Computed values

Formula, Theory, Result
BaTiO3–Sr0.5Pb0.5Sn0.75Ti0.25O3 heterointerface (substrate: Sr0.5Pb0.5Sn0.75Ti0.25O3(001)), a dielectric-dependent hybrid+SOC, VBO (BaTiO3 − Sr0.5Pb0.5Sn0.75Ti0.25O3) -0.379 eV; computed energy gap of BaTiO3 3.144 eV; computed energy gap of Sr0.5Pb0.5Sn0.75Ti0.25O3 3.965 eV
Mg2Ge(111)/Fe2O3(0001) interface, r2SCAN+rVV10 with HSE06 band edges, VBO (Mg2Ge − Fe2O3) 2.54 eV; CBO (Mg2Ge − Fe2O3) -0.48 eV
NaTaO3(120)–Ru(0001) interface, r2SCAN+rVV10 with HSE06 band edges, n-type SBH 0.62 eV
Ti2AlC contact on GaAs(001), r2SCAN, interfacial energy -0.15 J/m²